DFT results

Formula & Space group & Theory & Result \\
\hline
FrInBi2 & C2/c & r2SCAN+rVV10 & formation energy -0.32 eV per atom \\
Rb2 Te3 Zr1 & P2$_{1}$/c & r2SCAN+rVV10 & elastic constant (C44) 2.9 GPa; elastic constant (C55) 10.4 GPa; elastic constant (C66) 14.1 GPa; elastic constant (C15) 1.7 GPa; elastic constant (C25) -5.3 GPa; elastic constant (C35) -8.2 GPa \\